First-principles data

DFT (LDA) predicts that orthorhombic Na<sub>2</sub>MnF<sub>4</sub> (space group Fmmm, orthorhombic) has a m<sub>e</sub>* of 0.56 m_e.

DFT-r2SCAN gives Pb4Hf3O10 (space group I4/mmm) (on the lattice of Ba4Hf3O10) a hole conductivity effective mass (directional harmonic mean) of 0.750 m_e.